Simulation summary

Crystal; Symmetry; Case; Theory; Remark; Result
MnGa2S2Se2; C2; Si substituting for Ga (site 1 of 2), 1 in 10; DFT (r2SCAN); -; "lattice parameter a 7.805 angstrom; length of lattice vector b 10.50 angstrom; length of lattice vector c 5.512 angstrom; mean dopant–neighbour distance over the 4 closest atoms 2.283 angstrom; relative change in volume per atom -0.628 %"
Ta2Nb4Si5; C2/c; Ta-site W (W_{Ta}), site fraction 1/8; hybrid DFT (HSE06); -; density of states N(E) averaged over approximately E_F ± 0.4 eV 0.405 states/eV per atom
Mg4Pt2PdAg; R-3m; neutral Pd-on-Mg antisite (14-fold site), 32-atom cell, from the pure elements; DFT (r2SCAN); -; formation energy E_f 1.03 eV
Pt3Se4; I4_1/amd; Pt-site Cu (Cu_{Pt}) (6-fold site), site fraction 1/12; DFT (LDA); doubtful: it includes the strain energy of another functional's geometry; energy of substitution 0.59 eV
Zn2SSe; Cm; neutral Zn vacancy (V_{Zn}) (site 2 of 6), relative to the pure elements, supercell of 24 atoms; DFT-PBEsol; -; formation energy E_f 3.07 eV
Ni2AuZn; -; (100) slab, roughly 8 angstroms thick, using the ordered phase's crystallographic axes; DFT-PBEsol; -; "lattice parameter a 4.430 angstrom; length of lattice vector b 5.377 angstrom; mean distance to the closest neighbouring atom 2.537 angstrom; thickness between the outermost atoms 6.567 angstrom"
CrGe; -; (10-10) slab, film thickness ~12 Å; hybrid DFT (HSE06); -; calculated bandgap 0.00 eV
TiTa2Mo; Immm; Zr substituting for Ta, 1 in 18; DFT-PBEsol; -; density of states N(E) averaged over approximately E_F ± 0.4 eV 1.171 states/eV per atom
Sc3CuO; Cmcm; -; DFT-PBEsol; -; V/N 15.6 Å3/atom
Mn2Ni9Sb; P4/mmm; -; GAM; -; "density of states N(E) averaged over approximately E_F ± 0.4 eV 0.831 states/eV per atom; spin polarisation of the electronic states near the Fermi level -31.57 %; maximum atom-resolved spin moment 3.558 μB"
LaY3Ni8; Cm; neutral Ni vacancy (site 3 of 4), 36-atom cell; DFT-PBEsol; -; density of states N(E) averaged over approximately E_F ± 0.4 eV 0.668 states/eV per atom
Pb3Zr2TiO9; P3m1; neutral O vacancy (V_{O}) (next to 1 Ti), relative to the pure elements, supercell of 30 atoms; SOGGA; doubtful: it includes the strain energy of another functional's geometry; formation energy E_f 4.79 eV